{"compound": "tin grain boundary diffusion in fcc rhodium at the Σ9 (221)[11̄0] symmetric tilt GB", "method": "r2SCAN", "remark": "this method missed its lab check", "energy of the segregated solute minus that at its most stable site in bulk Rh [eV]": -0.25}